Computed values

With DFT (r2SCAN), we obtain for the SrAu2O4(121) surface [I41/a] a work function of 5.55 eV.
With r2SCAN, against HSE06's band edges, we obtain for Fe on Al's site in AlTaO4 [C2/m] a defect's donor level, below the conduction-band bottom of 4.14 eV, a defect's acceptor level, above the valence-band top of 4.16 eV and a defect's deepest level, from the nearer band edge of 1.60 eV.